DFT results

tetragonal ZnAl2Se4 (space group I-4)
functional: MS1
formation energy: -0.89 eV/atom

CaAg2SiSTe3 (space group Cm)
functional: AM05
formation energy: -0.48 eV/atom

tetragonal K2WO4 (space group I-42m)
functional: DFT (PBEsol)
formation energy: -2.17 eV/atom
measured: K2WO4 (C2/m): formation enthalpy = -1510.3 kJ/mol

trigonal LiYTe2 (space group P3m1)
functional: TM
formation energy: -1.33 eV/atom

tetragonal CaAgYZn (space group P4mm)
functional: SOGGA
formation energy: -0.27 eV/atom

monoclinic Sr6SeSTe4 (space group C2/m)
functional: DFT (r2SCAN)
formation energy: -2.15 eV/atom

tetragonal Na2HgSiSe4 (space group I-42m)
functional: PBEsol+D3(BJ)
formation energy: -0.58 eV/atom

cubic RhCu2Al (space group F-43m)
functional: DFT (PBEsol)
formation energy: -0.38 eV/atom

orthorhombic SrIrNi (space group Imma)
functional: hybrid DFT (HSE06)
formation energy: -0.12 eV/atom

trigonal ScPd2Ga2 (space group P-3m1)
functional: DFT (LDA)
formation energy: -0.75 eV/atom

RbNaZnS2 (space group C2/c)
functional: rVV10
remark: doubtful: it includes the strain energy of another functional's geometry
formation energy: -1.14 eV/atom

Ba2Bi2O2S3 (space group C2/m)
functional: SevenNet-0 (machine-learned potential)
formation energy: -1.52 eV/atom

monoclinic ordered TlCl0.4Br0.6 (space group C2/m)
functional: DFT (PBEsol)
formation energy: -0.92 eV/atom

monoclinic Pb2CaMoO6 (space group C2/m)
functional: DFT (r2SCAN)
formation energy: -2.06 eV/atom

tetragonal MgY2Cu (space group P4/mmm)
functional: OFR2
formation energy: -0.16 eV/atom

trigonal NbTiS3Te (space group P3m1)
functional: rVV10
formation energy: -1.05 eV/atom

tetragonal Sc6YN7 (space group I4/mmm)
functional: DFT (r2SCAN)
formation energy: -2.12 eV/atom

tetragonal Ba2ZnTe2F2 (space group P-4m2)
functional: LAK
remark: doubtful: it includes the strain energy of another functional's geometry
formation energy: -2.57 eV/atom

HgCd2SSe2 (space group P3m1)
functional: PET-MAD-S 1.6 (machine-learned potential)
formation energy: -0.61 eV/atom

Cu2Ag (space group Cmcm)
functional: MACE-MPA-0 (machine-learned potential)
formation energy: 0.09 eV/atom

orthorhombic Tl2PdClBr3 (space group Amm2)
functional: hybrid DFT (HSE06)
formation energy: -0.87 eV/atom

rhombohedral Ti4Pt3NiGe4 (space group R3m)
functional: AM05
remark: doubtful: it includes the strain energy of another functional's geometry
formation energy: -0.82 eV/atom

orthorhombic Nb2VAlN2 (space group Imm2)
functional: hybrid DFT (HSE06)
remark: doubtful: it includes the strain energy of another functional's geometry
formation energy: -0.70 eV/atom

NaAgBr6 (space group R-3)
functional: r2SCAN+SOC
formation energy: -0.47 eV/atom

monoclinic CuCdAlS3 (space group Cm)
functional: r2SCAN-L
remark: doubtful: it includes the strain energy of another functional's geometry
formation energy: -0.87 eV/atom

trigonal KCdSbBr6 (space group P312)
functional: PET-OMAD-S (machine-learned potential)
formation energy: -1.07 eV/atom

MoCo2 (space group Fd-3m)
functional: DFT (r2SCAN)
formation energy: 0.06 eV/atom

Cd5MgS4TeSe (space group Pm)
functional: DFT (r2SCAN)
formation energy: -0.87 eV/atom

Sr2TeI2 (space group P-3m1)
functional: PET-MAD-S 1.6+D3(BJ) (machine-learned potential)
formation energy: -2.17 eV/atom

trigonal Eu3Mg2Cu2P4 (space group P-3m1)
functional: DFT (PBEsol)
formation energy: -0.98 eV/atom

rhombohedral Na2PbGeCl6 (space group R3)
functional: DFT (PBEsol)
formation energy: -1.34 eV/atom

tetragonal Nb3IrPt2 (space group P4/mmm)
functional: vdW-DF2
formation energy: -0.59 eV/atom